DFT results

Cu<sub>4</sub>TiS<sub>4</sub>(1 0 0) surface (P-43m); HSE06, with the vacuum from r²SCAN+rVV10; ionization energy I from DFT-HSE06 5.72 eV; EA (HSE06, most stable surface) 3.24 eV
Li<sub>2</sub>PdCl<sub>6</sub>(0 0 1) surface (P-1); HSE06, with the vacuum from r²SCAN+rVV10; ionization energy I from DFT-HSE06 8.72 eV; electron affinity χ calculated with HSE06 6.24 eV
BaPbSi2O6 (P21), (001) surface; r²SCAN+rVV10; surface energy 0.50 J/m²
NaAuGe (Imm2); PBE; magnetic moment 0.00 Bohr magnetons per atom
Cs<sub>2</sub>ZrO<sub>3</sub> (Cmcm), O self-interstitial; r2SCAN; O binding energy (one added atom) 0.15 eV; volume change on inserting one O atom 9.1 Å3; change in total magnetic moment of the cell on adding one O atom 0.00 μ_B
xenotime-type ScPO<sub>4</sub>, gap: G0W0; the Bethe-Salpeter equation (on r²SCAN's bands); Bethe-Salpeter binding energy E<sub>b</sub> of the first singlet exciton 1.246 eV; first bright exciton energy above S<sub>1</sub> 80 meV; E(first non-dark singlet) − E(S<sub>1</sub>) 44 meV; singlet–triplet energy gap ΔE<sub>ST</sub> 14.1 meV
LiZnTa<sub>4</sub>O<sub>12</sub>(0 1 0) surface (Cmmm); r2SCAN; surface energy 0.83 J/m²
ThGeS (I4/mmm); PBE; formation energy from the elements -1.42 eV atom⁻¹
Pt2BeZn (Fm-3m); PBE; formation energy from the elements -0.53 eV atom⁻¹
AlN with 1% GaN, doped with 10^15.8 cm⁻³ Mg, grown at 1250 °C with anion share 0.9; HSE (33% exact exchange); acceptor ionization energy 0.904 eV
Si: the Si(001) surface with 2 Sn and 1 H added, structure f11c4a; our DFT code (PBEsol); total energy change from the initial state -0.65 eV
TiN electrode on 2.4-nm-thick HfO<sub>2</sub> and 0.7-nm-thick SiO<sub>2</sub> with a capping plane containing 1 Sc, a contact plane containing 4 W and a second plane containing 2 O; PBEsol rigid separation; work of separation per unit area 4.51 J/m²
Rb<sub>2</sub>CdF<sub>4</sub> (I4/mmm); r2SCAN; vertical energy spacing from the valence band edge to the next band below 0.12 eV; minimum energy separation to the next conduction band for states near the CBM 2.97 eV; minimum splitting between the top two valence bands near the VBM 0.04 eV
NV⁻ center in diamond with 3.5% ¹³C under (0, −1, 0)% strain; our DFT code (PBE, 216 sites) and PyCCE; ¹³C Fermi contact term at C1 119 MHz; number of nuclear memories per center 1.22; Ramsey dephasing time 0.440 µs; T<sub>2</sub> 0.283 ms
Si with 5×10¹⁶ cm⁻³ Bi at −0.3% strain; VASP (PBEsol) (remark: the next with an even envelope); ΔE to the next level 15.1 meV
LiLu2Os (Fm-3m), (111) surface; r2SCAN; work function Φ 2.79 eV